DFT results

In the lab, ScF3 (Pm-3m) shows a density of 2.5 g/cm³ and a cohesive energy of 5.86 eV per atom (heats of formation). Calculations on scandium trifluoride (ScF3) (Pm-3m, no. 221) with r2SCAN+rVV10 yield a density of 2.60 g/cm³, an energy above competing phases of 9 meV/atom and a cohesive energy of 5.99 eV/atom.